First-principles data

NiCo₄Te₄ in P-1, #2 by r²SCAN -> ΔE_f 0.02 eV/atom
PbMg₃Ti₄O₁₂ in Im-3, #204 by r²SCAN -> density 5.24 g/cm3, energy relative to competing phases 87 meV/atom, E_coh 6.02 eV/atom
Er₅Ni₂Ru₄Sn₄Si₄Te₂ in I4/mmm, #139 by r²SCAN (remark: 4f moments left out) -> magnetic moment 0.00 Bohr magnetons per atom
LuThSi₂(001) in C2/c, #15 by RPBE -> RPBE adsorption energy of N -1.08 eV
Co6Ir2Ga7Al2 in P-3m1 by GGA-PBEsol -> shear modulus G 81 GPa, Young's modulus 213 GPa
HfCoSi in Pnma, #62 by r²SCAN -> density 10.28 g/cm3, energy relative to competing phases -51 meV/atom, E_coh 6.08 eV/atom, density of states at the Fermi level 0.40 per eV per atom
RbY21Ni14Si14Cl14 in P-3 by r²SCAN+rVV10 -> ΔE_f -1.42 eV/atom
ThC in P6₃/mmc, #194 by r²SCAN -> bulk modulus B_0 134 GPa; vs experimental value: ThC (Fm-3m): bulk modulus 109 GPa
Ti2Mo7CuGe5C6 in P31m by r²SCAN -> cell volume per atom 13.1 Å^3/atom
Nd₄Si₂O₇Se₃ in I4₁/amd, #141 by r²SCAN (remark: 4f levels left out) -> calculated VBM–CBM gap 2.84 eV
ordered TlIn₀.₅Al₀.₅P₂ in I-4, #82 by r²SCAN -> density 5.58 g/cm3, energy relative to competing phases 106 meV/atom, E_coh 3.16 eV/atom
CsK2Ba6Pt5Zn4GaC12 in P-6m2 by r²SCAN+rVV10 -> calculated VBM–CBM gap 0.00 eV
BeAlPTe in R3m by r²SCAN -> cell volume per atom 21.6 Å^3/atom
Sr₂Zn₃O₅ in Immm, #71 by HSE -> calculated smallest direct band-gap energy E_g,dir 2.61 eV
Cs(211) in Im-3m, #229 by r²SCAN+rVV10 -> surface energy 0.10 J/m^2
RuAl2 in P6222 by r²SCAN -> density 6.23 g/cm3, energy relative to competing phases 18 meV/atom, E_coh 5.24 eV/atom; vs experimental value: RuAl2 (Fddd): density 6.206 g/cm³ (X-ray)